## free-standing HfO<sub>2</sub> slab (parent phase: tetragonal P42/nmc, orientation: (100), cation layers: 3), indices in the a, b, c = 3.6, 3.6, 5.2 Å setting, adsorbate-free
HSE06 on r²SCAN+rVV10 geometries results
remark: not checked against measurements
energy of the crystal that it was cut from relative to the bulk monoclinic (P21/c) phase: 154.7 meV per cation

## free-standing (111) slab of polar orthorhombic (Pca21) Hf<sub>0.5</sub>Zr<sub>0.5</sub>O<sub>2</sub> with 5 cation layers, c-axis polarization, Hf and Zr occupying alternate planes, 1×2 lateral cell, adsorbed F⁻ on the positive face and F on O sites on the negative face, each at a coverage of 3 per 91 Å²
r²SCAN+rVV10 results
remark: not checked against measurements
energy of the crystal that it was cut from relative to the bulk monoclinic (P21/c) phase: 38.7 meV per cation
vacuum level at the polarization's positive face minus that at its negative face: 0.60 eV
change in ionisation energy from the bare film (from the bulk band edge, mean of both faces): -0.38 eV